Simulation summary

At the r2SCAN+U+rVV10 level, C$_{4}$H$_{6}$NiO$_{6}$ (space group P2$_{1}$/c, monoclinic) shows an average vibrational frequency of the nickel atoms of 231 1/cm, an average vibrational frequency of the hydrogen atoms of 1697 1/cm, an average vibrational frequency of the carbon atoms of 899 1/cm and an average vibrational frequency of the oxygen atoms of 522 1/cm.
At the r2SCAN level, YScW2N6 (space group C2/c) shows an average vibrational frequency of the yttrium atoms of 176 1/cm, an average vibrational frequency of the scandium atoms of 249 1/cm, an average vibrational frequency of the tungsten atoms of 200 1/cm and an average vibrational frequency of the nitrogen atoms of 529 1/cm.
According to r2SCAN, titanium trialuminide (TiAl$_{3}$) (space group I4/mmm, tetragonal) has an average vibrational frequency of the titanium atoms of 250 1/cm and an average vibrational frequency of the aluminum atoms of 273 1/cm.
According to r2SCAN+rVV10, AlSiAsS (space group P3m1) has an average vibrational frequency of the aluminum atoms of 306 1/cm, an average vibrational frequency of the silicon atoms of 339 1/cm, an average vibrational frequency of the arsenic atoms of 169 1/cm and an average vibrational frequency of the sulfur atoms of 254 1/cm.